DFT results

DFT-r2SCAN run on K2AgAuTe2 [C2/m] finished: enthalpy of formation = -0.72 eV/atom